Calculated properties

## SnSi4Ge2C (Cm, #8), -3% isotropic strain within the (001) plane
LDA results
atomic volume: 18.0 Å³/atom

## YIrAl2 (Cmcm)
HSE06 results
remark: without LO-TO splitting
maximum zone-center phonon frequency (no LO-TO splitting): 358 cm^-1

## SrLaPSe (R3m, #160)
LDA results
electron band mass: 0.37 mₑ

## GaAl3N2As2 (P3m1)
PBEsol results
D(E) averaged from about 0.2 eV below to about 0.2 eV above EF: 0.135 states/eV per atom

## LaPd2Al (P63/mmc, #194)
PBEsol results
lowest Γ-point phonon frequency excluding acoustic modes (imaginary reported as negative): 55.11 cm^-1
phonon-limited basal-plane resistivity at room temperature: 15.47 micro-ohm cm
phonon-limited electrical resistivity ρc at room temperature: 33.39 micro-ohm cm
dimensionless electron–phonon coupling λel-ph: 0.351
electronic mean free path at room temperature: 7.703 nm

## HfTiTe4 (P2/m, #10), 1.5 GPa
PBEsol+DMFT results
largest long-lived d-shell local moment in the paramagnetic state: 0.129 Bohr magnetons
largest instantaneous d-shell moment m_inst: 1.542 Bohr magnetons
effective mass enhancement: 1.109

## Hf3TiZn4 (Im-3m, #229)
SevenNet-l3i5 (machine-learned potential) results
formation energy: -0.20 eV/atom

## half-Heusler ErPdSb
HSE03 results
magnetic moment per atom: 1.00 Bohr magnetons per atom

## PtNi2Al (I-4m2, #119)
PBEsol+SOC results
D(E) averaged from about 0.2 eV below to about 0.2 eV above EF: 1.182 states/eV per atom
maximum atom-resolved spin moment: 0.126 Bohr magnetons
max. abs. orbital moment on a single atom: 0.015 Bohr magnetons

## TiNbIn (I4mm, #107)
PET-OMat-S (machine-learned potential) results
remark: without LO-TO splitting
maximum zone-center phonon frequency (no LO-TO splitting): 210 cm^-1

## PbBi2S4 (R-3m, #166)
r2SCAN+rVV10 results
formation energy: -0.56 eV/atom

## TaRuNiCu (Pmmm, #47), -0.8% isotropic strain within the (001) plane
r2SCAN results
maximum first-shell Cu–neighbour separation r_max: 2.746 Å
strain component in the direction normal to (001): 0.767 %

## Zn3SSe2 (Cmc21, #36)
r2SCAN results
formation energy: -0.89 eV/atom

## ZrCu3 (P63/mmc, #194)
r2SCAN results
formation energy: -0.08 eV/atom

## Sr2PbSnO6 (P21/c, #14)
PBEsol results
ε(0): 19.6

## PtAgCu (P3m1, #156)
PBEsol results
remark: without LO-TO splitting
maximum zone-center phonon frequency (no LO-TO splitting): 228 cm^-1

## MgCuAl (Imma, #74)
r2SCAN results
ρ_calc: 4.085 g/cm^3
mean NN distance: 2.645 Å
a-axis lattice constant: 5.126 Å
cell parameter along the b axis: 5.210 Å
c-axis lattice parameter: 6.992 Å
mean Cu-site bond distance (CN = 6): 2.540 Å

## Fe3CoMn2 (P4/mmm, #123), 10 GPa
PBEsol+DMFT results
largest long-lived d-shell local moment in the paramagnetic state: 0.647 Bohr magnetons
largest instantaneous d-shell moment m_inst: 2.085 Bohr magnetons
effective mass enhancement: 1.771

## AlB3N4 (P-4m2, #115), +1.2% isotropic strain within the (001) plane
PBEsol results
computed VBM–CBM gap: 3.23 eV

## GaAsSiS (P3m1, #156)
LDA results
formation energy: -0.36 eV/atom

## Ca4SeTe3 (Cmmm, #65), uniaxially strained by -3% along [010]
PBEsol results
remark: without LO-TO splitting
maximum zone-center phonon frequency (no LO-TO splitting): 251 cm^-1

## Zn5S3Te2 (C2)
SOGGA11 results
computed VBM–CBM gap: 1.57 eV

## KTlSn2Br6 (R3, #146)
MACE-MPA-0 (machine-learned potential) results
remark: without LO-TO splitting
maximum zone-center phonon frequency (no LO-TO splitting): 165 cm^-1

## RbK3Cu4O4 (Imm2, #44)
PBEsol results
remark: doubtful
electron band mass: 1.17 mₑ